DFT results

HfIr3Rh3As4 [Amm2]; PBE; formation energy from the elements -0.3 eV atom⁻¹